{"compound": "Ga4Mo3", "space_group": "Immm, orthorhombic", "method": "PBEsol", "volume [Å³/atom]": 14.8}
{"compound": "NiAuZn6", "space_group": "P4/mmm", "method": "HSE06", "density of states within about 0.4 eV of the Fermi level [states/eV per atom]": 0.229}
{"compound": "Ag3Pd2Mg3", "space_group": "P-62m, hexagonal", "system": "Cd atom occupying a Mg lattice site, site fraction 1/9", "method": "SevenNet-l3i5 (machine-learned potential)", "substitution energy [eV]": 0.50}
{"compound": "PtSnO4", "space_group": "P2/m, monoclinic", "system": "neutral Sn-on-Pt antisite defect, supercell of 24 atoms", "method": "PBEsol", "mean outward shift of the defect site's first shell of neighbours [Å]": 0.040, "largest shift of a host atom [Å]": 0.077}